Simulation summary

rev-vdW-DF2 gives the reaction CH3CH(CH3)OH* → CH3C(CH3)OH* + H* on Ir(111) precovered with 7.8 Cl per nm² (1.03 nm² cell) (remark: this method missed its lab check on clean surfaces' barriers; the layer rearranges into a higher form than its reference, and a lower one may exist; the barrier may be too high, as the path starts above the reactants' lowest state; the search may have missed a lower arrangement of the layer; the barrier may be too low, as DFT didn't follow the whole path) an Ea from the adsorbed reactant of 0.69 eV.
HSE06 on r²SCAN+rVV10 geometries gives an NbOI2-type monolayer of NbOI2 (at +2% strain along the halogen-bridged axis with the other axis held, relaxed from a polar start) (remark: not checked against measurements) a valence band maximum relative to the vacuum above (at X) of -5.910 eV and a Γ-point CB edge position vs. top vacuum level of -4.164 eV.